Calculated properties

Within r²SCAN+D3(BJ), P(Se) in hafnium tin selenide HfSn₂Se₆ [R-3] (substitution level 1/24) is found to have a unit cell dimension a of 6.641 Å, a lattice constant c of 18.44 Å, an average of the 3 shortest interatomic distances from the doping site of 2.606 Å and a change in cell volume per atom of -1.279 %.

Within HSE06 hybrid DFT, α-cristobalite germanium oxide [P4₁2₁2] is found to have a unit cell dimension a of 5.095 Å and a lattice constant c of 7.224 Å. In the lab, it shows a = 4.99, c = 7.06 Å (α-cristobalite type).